Simulation summary

Y6MgIn in Pm-3 by r2SCAN -> net spin moment 0.00 μB per atom
InAu14Cr in Amm2, orthorhombic by r2SCAN -> net spin moment 0.27 μB per atom
ULiI4Cl2 in C2, monoclinic by r²SCAN+rVV10 -> net spin moment 0.00 μB per atom
BiLa2CaO6 in R3, rhombohedral by r2SCAN -> net spin moment 0.00 μB per atom
NpMnNaBr6 in P-31c, trigonal by r²SCAN+U+rVV10 -> net spin moment 0.00 μB per atom
Pt4Co3W2 in C2/m, monoclinic by r2SCAN -> net spin moment 0.02 μB per atom
VPaCeO6 in P-31c, trigonal by r2SCAN -> net spin moment 0.22 μB per atom
IrZrBa2O6 in Fm-3m, cubic by r2SCAN -> net spin moment 0.10 μB per atom